amorphous Ga-Zn-O with Ga:Zn = 1:5, Zn atom (bonded to 4 O; to 3 O without the defect; 2.37 Å from the defect) at an O vacancy (charge +2; the missing O was bonded to 4 Zn; nearest metals Zn at 2.1 Å, Zn at 2.4 Å, Zn at 2.6 Å, Zn at 3.0 Å and Ga at 3.2 Å)
functional: r2SCAN
remark: not checked against measurements; a learned potential made the glass; includes a lasting rearrangement of the glass; without the cell's charged background, about 0.2 eV higher per unit of positive charge; with the core hole its sign may differ
initial-state contribution to the Zn 1s binding energy shift from the average over Zn atoms in the defect-free film: 0.24 eV
defect-induced initial-state shift in the Zn 1s binding energy of the same atom: 0.12 eV